Compound, Symmetry, Functional, Average atomic basin volume of niobium from Bader analysis [Å^3], Average atomic basin volume of manganese from Bader analysis [Å^3], Average atomic basin volume of palladium from Bader analysis [Å^3]
NbMn2Pd8, C2/m, r2SCAN meta-GGA, 12.7, 11.3, 16.3